DFT results

When benzene adsorbed on bare Rh(111) (coverage 1.01 per nm², intact) is calculated with r2SCAN+rVV10, the closest bonding distance of adsorbate C to surface Rh is 2.17 Å and the largest Δd(C-C) on adsorption is 0.066 Å.